crystal  case  method  spin population summed over all Pt atoms [electrons]  spin population summed over all S atoms [electrons]  spin population summed over all Si atoms [electrons]
silicon-I  platinum-sulfur pair ($\mathrm{Pt_{Si}}$–$\mathrm{S_{Si}}$), spin-1/2 center with charge +1 and roughly C1 symmetry  HSE06  0.25  0.02  0.73